Computed values

Sc3Hf3MnSe2 (P-62m, #189)
functional: HSEsol
theoretical band gap: 0.00 eV

Ti4FePd3 (110) (P4/mmm, #123), t_film = 8.0 Å
functional: LDA
theoretical band gap: 0.00 eV

IrPdGe (100) (P4/nmm, #129), t_film = 5.8 Å
functional: r2SCAN
theoretical band gap: 0.00 eV

Hf4Zr4CN (C2/m, #12)
functional: HSE06
theoretical band gap: 0.00 eV

AlSiCN (11-20) (P3m1, #156), t_film = 9.3 Å
functional: PBEsol
theoretical band gap: 2.11 eV

Ta7Mo (R-3m, #166)
functional: SOGGA
theoretical band gap: 0.00 eV

SnGeO3 (P2_1/c, #14), isolated sheet, thickness of 2 layers
functional: LDA
theoretical band gap: 2.02 eV

MgCd2S2Se (100) (Imm2, #44), t_film = 6.2 Å
functional: HISS
theoretical band gap: 3.38 eV

Ti2Pt3S5Se5 (Cm)
functional: r2SCAN
remark: doubtful: the cells may differ in a second way, such as a distortion that only some of them made, so their differences needn't come from the stated change
theoretical band gap: 0.30 eV

GeSbTe3 (R-3, #148), isolated sheet, thickness of 2 layers
functional: rVV10
theoretical band gap: 0.30 eV

TaWIr3Co3 (Amm2, #38)
functional: HSE06
theoretical band gap: 0.00 eV

Co4GaAl3 (Pmmm, #47)
functional: AM05
theoretical band gap: 0.00 eV